amorphous InGaZnO4 of low density (5.53 g/cm³), O atom (bonded to 1 In, 1 Ga and 1 Zn; 2.74 Å from the defect) at an O vacancy holding two H (charge +2; as one H on metal and a hydroxyl; the missing O was bonded to 1 Ga and 2 Zn; nearest metals Ga at 2.1 Å, Zn at 2.2 Å, Zn at 2.5 Å, Zn at 3.3 Å and Ga at 3.9 Å) | LAK on r²SCAN geometries (remark: such values missed their lab check; a learned potential made the glass) | oxygen-17 quadrupolar coupling C_Q: 5.13 MHz
amorphous ternary oxide containing indium and zinc in a mole ratio of 2 to 1, O atom (bonded to 3 In; 3.47 Å from the defect) at interstitial H (charge -1; as H on metal; nearest metals In at 1.9 Å, In at 1.9 Å, In at 3.0 Å, In at 3.1 Å and In at 3.4 Å) | LAK on r²SCAN geometries (remark: such values missed their lab check; a learned potential made the glass; the structure isn't a minimum in HSE06; usually not the lowest form at this charge) | oxygen-17 quadrupolar coupling C_Q: 4.95 MHz
amorphous ternary oxide containing indium and gallium in a mole ratio of 1 to 5, O atom (bonded to 1 In and 2 Ga; 3.51 Å from the defect) at interstitial H (charge -1; as a hydroxyl; nearest metals Ga at 2.5 Å, In at 2.6 Å, Ga at 2.7 Å, Ga at 3.0 Å and Ga at 3.1 Å) | HSE06 on r²SCAN geometries (remark: such values missed their lab check; a learned potential made the glass; metals trap two of the electrons, and in HSE06 such forms are almost never as stable as charge +1) | oxygen-17 quadrupolar coupling C_Q: 4.88 MHz
amorphous In-Ga-Zn oxide (In:Ga:Zn = 4:1:1), O atom (bonded to 2 In, 1 Ga and 1 Zn; 2.54 Å from the defect) at an O vacancy holding one H (charge +1; as H on metal; the missing O was bonded to 2 In, 1 Ga and 1 Zn; nearest metals Ga at 2.0 Å, Zn at 2.2 Å, In at 2.4 Å, In at 2.6 Å and In at 2.8 Å) | r²SCAN (remark: such values missed their lab check; a learned potential made the glass) | oxygen-17 quadrupolar coupling C_Q: 2.58 MHz | quadrupolar asymmetry parameter ηQ: 0.88
amorphous ternary oxide containing indium and zinc in a mole ratio of 5 to 1, O atom (bonded to 3 In and 1 Zn; 3.14 Å from the defect) at an O vacancy (charge 0; the missing O was bonded to 4 In; nearest metals In at 2.0 Å, In at 2.1 Å, In at 2.3 Å, In at 2.4 Å and In at 3.5 Å) | HSE06 on r²SCAN geometries (remark: such values missed their lab check; a learned potential made the glass; it may ionize in a larger cell) | oxygen-17 quadrupolar coupling C_Q: 2.28 MHz
amorphous oxide with a metal composition of In:Ga:Zn = 2:1:2, O atom (bonded to 2 In, 1 Ga and 1 Zn; 2.38 Å from the defect) at an O vacancy holding one H (charge +1; as H on metal; the missing O was bonded to 1 In, 1 Ga and 1 Zn; nearest metals Ga at 1.6 Å, Zn at 2.0 Å, In at 2.4 Å, Zn at 3.5 Å and Zn at 3.7 Å) | r²SCAN (remark: such values missed their lab check; a learned potential made the glass) | oxygen-17 quadrupolar coupling C_Q: 2.53 MHz | quadrupolar asymmetry parameter ηQ: 0.47
amorphous In-Ga-Zn oxide (In:Ga:Zn = 1:2:1), O atom (bonded to 1 In and 3 Zn at 1.90 to 2.23 Å), defect-free, quenched sample 1 | r²SCAN with semicore states (remark: such values missed their lab check; a learned potential made the glass) | oxygen-17 quadrupolar coupling C_Q: 1.31 MHz
amorphous In-Ga-Zn oxide (In:Ga:Zn = 10:1:1), O atom (bonded to 3 In; 3.06 Å from the defect) at an O vacancy holding one H (charge +1; as H on metal; the missing O was bonded to 2 In, 1 Ga and 1 Zn; nearest metals In at 2.1 Å, Zn at 2.2 Å, In at 2.2 Å, Ga at 2.4 Å and In at 3.6 Å) | r²SCAN (remark: such values missed their lab check; a learned potential made the glass) | oxygen-17 quadrupolar coupling C_Q: 4.06 MHz | quadrupolar asymmetry parameter ηQ: 0.61
amorphous oxide with a metal composition of In:Ga:Zn = 1:3:2, O atom (bonded to 2 Ga and 1 Zn; 2.84 Å from the defect) at an O vacancy holding one H (charge +1; as H on metal; the missing O was bonded to 3 Ga; nearest metals Ga at 1.7 Å, Ga at 2.0 Å, Ga at 2.2 Å, Ga at 3.5 Å and Ga at 3.5 Å) | HSE06 on r²SCAN geometries (remark: such values missed their lab check; a learned potential made the glass) | oxygen-17 quadrupolar coupling C_Q: 5.22 MHz
amorphous In-Zn oxide (In:Zn = 1:2), O atom (bonded to 2 In and 2 Zn; 2.68 Å from the defect) at interstitial H (charge -1; as H on metal; nearest metals Zn at 1.6 Å, Zn at 1.8 Å, Zn at 2.3 Å, Zn at 3.1 Å and In at 3.3 Å) | r²SCAN (remark: such values missed their lab check; a learned potential made the glass; usually not the lowest form at this charge; includes a lasting rearrangement of the glass) | oxygen-17 quadrupolar coupling C_Q: 3.00 MHz | quadrupolar asymmetry parameter ηQ: 0.51
amorphous oxide with a metal composition of In:Ga:Zn = 2:1:1, O atom (bonded to 3 In and 1 Zn at 2.05 to 2.23 Å), defect-free, quenched sample 7 | HSE06 on r²SCAN geometries (remark: such values missed their lab check; a learned potential made the glass) | oxygen-17 quadrupolar coupling C_Q: 3.13 MHz
amorphous ternary oxide containing indium and gallium in a mole ratio of 1 to 1, O atom (bonded to 2 In and 2 Ga; 3.72 Å from the defect) at interstitial H (charge +1; as a hydroxyl; nearest metals Ga at 2.4 Å, In at 2.6 Å, Ga at 2.9 Å, In at 3.0 Å and In at 3.2 Å) | r²SCAN (remark: such values missed their lab check; a learned potential made the glass; the sign means little, as η is near 1) | oxygen-17 quadrupolar coupling C_Q: 2.68 MHz | quadrupolar asymmetry parameter ηQ: 0.99
amorphous oxide with a metal composition of In:Ga:Zn = 3:2:1, O atom (bonded to 2 In, 1 Ga and 1 Zn at 1.88 to 2.27 Å), defect-free, quenched sample 2 | LAK on r²SCAN geometries (remark: such values missed their lab check; a learned potential made the glass) | oxygen-17 quadrupolar coupling C_Q: 4.40 MHz
amorphous oxide with a metal composition of In:Ga:Zn = 2:2:1, O atom (bonded to 1 In and 2 Ga; 3.37 Å from the defect) at interstitial H (charge +1; as a hydroxyl; nearest metals In at 2.6 Å, In at 2.8 Å, In at 2.9 Å, In at 3.0 Å and Ga at 3.1 Å) | LAK on r²SCAN geometries (remark: such values missed their lab check; a learned potential made the glass) | oxygen-17 quadrupolar coupling C_Q: 4.79 MHz
amorphous oxide with a metal composition of In:Ga:Zn = 1:1:2, O atom (bonded to 1 In, 1 Ga and 2 Zn; 3.98 Å from the defect) at interstitial H (charge -1; as a hydroxyl; nearest metals Zn at 2.4 Å, Zn at 2.5 Å, Zn at 2.6 Å, In at 2.8 Å and Zn at 3.1 Å) | r²SCAN (remark: such values missed their lab check; a learned potential made the glass; it may ionize in a larger cell; metals trap two of the electrons, and in HSE06 such forms are almost never as stable as charge +1) | oxygen-17 quadrupolar coupling C_Q: 1.48 MHz | quadrupolar asymmetry parameter ηQ: 0.19
amorphous ternary oxide containing indium and zinc in a mole ratio of 1 to 3, O atom (bonded to 1 In and 3 Zn; 3.82 Å from the defect) at interstitial H (charge -1; as a hydroxyl; nearest metals Zn at 2.3 Å, Zn at 2.4 Å, Zn at 2.5 Å, Zn at 2.7 Å and Zn at 2.9 Å) | r²SCAN (remark: such values missed their lab check; a learned potential made the glass; it may ionize in a larger cell; metals trap two of the electrons, and in HSE06 such forms are almost never as stable as charge +1; includes a lasting rearrangement of the glass) | oxygen-17 quadrupolar coupling C_Q: -2.48 MHz | quadrupolar asymmetry parameter ηQ: 0.38
amorphous Ga2O3, O atom (bonded to 3 Ga at 1.88 to 1.90 Å), defect-free, quenched sample 4 | r²SCAN with semicore states (remark: such values missed their lab check; a learned potential made the glass) | oxygen-17 quadrupolar coupling C_Q: 5.85 MHz
amorphous ternary oxide containing indium and gallium in a mole ratio of 3 to 1, O atom (bonded to 3 In and 1 Ga; 2.91 Å from the defect) (the higher in coupling of 2 such) at an O vacancy holding one H (charge +1; as H on metal; the missing O was bonded to 3 In and 1 Ga; nearest metals In at 2.0 Å, In at 2.2 Å, In at 2.3 Å, Ga at 2.9 Å and In at 3.7 Å) | HSE06 on r²SCAN geometries (remark: such values missed their lab check; a learned potential made the glass; the sign means little, as η is near 1) | oxygen-17 quadrupolar coupling C_Q: 2.92 MHz
amorphous Ga-Zn oxide (Ga:Zn = 1:5), O atom (bonded to 4 Zn; 3.51 Å from the defect) at an O vacancy holding two H (charge 0; as two H on metals; the missing O was bonded to 4 Zn; nearest metals Zn at 1.7 Å, Zn at 1.8 Å, Zn at 2.8 Å, Zn at 2.9 Å and Zn at 3.7 Å) | LAK on r²SCAN geometries (remark: such values missed their lab check; a learned potential made the glass; the sign means little, as η is near 1) | oxygen-17 quadrupolar coupling C_Q: -1.90 MHz
amorphous oxide with a metal composition of In:Ga:Zn = 1:1:4, O atom (bonded to 1 In and 3 Zn; 3.97 Å from the defect) at an O vacancy holding one H (charge -1; as H on metal; the missing O was bonded to 1 In, 1 Ga and 2 Zn; nearest metals Zn at 1.6 Å, In at 1.6 Å, Zn at 2.1 Å, Zn at 2.4 Å and Ga at 2.9 Å) | LAK on r²SCAN geometries (remark: such values missed their lab check; a learned potential made the glass; it may ionize in a larger cell; metals trap two of the electrons, and in HSE06 such forms are almost never as stable as charge +1) | oxygen-17 quadrupolar coupling C_Q: 1.77 MHz
amorphous oxide with a metal composition of In:Ga:Zn = 3:1:2, O atom (bonded to 2 Ga and 1 Zn; 3.28 Å from the defect) at an O vacancy holding one H (charge +1; as H on metal; the missing O was bonded to 2 In and 1 Ga; nearest metals In at 2.0 Å, In at 2.4 Å, Ga at 2.4 Å, Ga at 3.2 Å and Zn at 3.5 Å) | HSE06 on r²SCAN geometries (remark: such values missed their lab check; a learned potential made the glass) | oxygen-17 quadrupolar coupling C_Q: 5.75 MHz